Simulation summary

Compound  Symmetry  Case  Method  Remark  Isotropic ²⁹Si hyperfine coupling a [MHz]  Axial ²⁹Si hyperfine coupling b (A∥ = a + 2b) [MHz]
4H-SiC  P6₃mc, #186  B_C-Be_Si pair, 4H polytype, charge 0, spin 1/2, on the hexagonal site of Si and the quasi-cubic site of C, about Cs symmetry, nucleus: Si with 4 C at 1.86 to 1.90 Å, 3.68 Å from the atom with the most spin, mean of 2 alike  PBEsol on HSE06 geometries  this charge is never the stable one; probably depends on the cell's size; the isotropic part lacks core polarization  5.42  -0.54